r2SCAN+rVV10 predicts that RbCaH3 [Pm-3m, cubic] has a magnetization M of 0.00 Bohr magnetons per atom.

RPBE gives the (1 1 0) surface plane of Ce2Cu2Zn [C2/m, monoclinic] (slab: large) an energy of hydrogen adsorption with the revised Perdew–Burke–Ernzerhof (RPBE) functional of -0.444 eV.

r2SCAN+rVV10 gives Ag2CdSiTeSe3 [Cm, monoclinic] a magnetization M of 0.00 Bohr magnetons per atom.

DFT-r2SCAN gives the (1 1 0) surface plane of HfRu3B [Pm-3m, cubic] a work function φ of 4.36 eV.